Calculated properties

PBEsol predicts that tetragonal HfNiCuSi$_2$ (No. 119) has a formation energy from the elements of -0.66 eV atom⁻¹.

PBEsol gives monoclinic Ba$_3$SrSn$_2$S$_8$ (No. 5) a formation energy from the elements of -1.48 eV atom⁻¹.

LDA gives PbZn3S3Te (P3m1) (remark: doubtful: it includes the strain energy of another functional's geometry) a formation energy from the elements of -0.54 eV atom⁻¹.

r2SCAN gives AgAlS2 (P-4m2) a formation energy from the elements of -0.90 eV atom⁻¹.

r2SCAN predicts that MgVO2 (C2/m) has a formation energy from the elements of -2.59 eV atom⁻¹.

HSE06 gives Ga2AlInAs2Sb2 (Pm, No. 6) a formation energy from the elements of -0.33 eV atom⁻¹.

r2SCAN predicts that tetragonal Ti$_3$VC$_2$N$_2$ (No. 99) has a formation energy from the elements of -1.39 eV atom⁻¹.

LDA predicts that triclinic YBrCl$_2$ (No. 1) (remark: doubtful: it includes the strain energy of another functional's geometry) has a formation energy from the elements of -2.37 eV atom⁻¹.

r2SCAN gives hexagonal TeO$_3$ (No. 182) (remark: doubtful: two programs disagree under PBEsol) a formation energy from the elements of -0.93 eV atom⁻¹. In experiments on TeO3 (R-3c), the formation enthalpy is -348 kJ/mol (298 K).

r2SCAN predicts that tetragonal WRu$_2$Zn (No. 123) has a formation energy from the elements of -0.12 eV atom⁻¹.

r2SCAN+D3(BJ)-ATM gives fergusonite LuNbO$_4$ (No. 15) (remark: doubtful: it includes the strain energy of another functional's geometry) a formation energy from the elements of -3.45 eV atom⁻¹.

LDA predicts that trigonal BaSrZn$_2$Sn$_2$ (No. 164) has a formation energy from the elements of -0.56 eV atom⁻¹.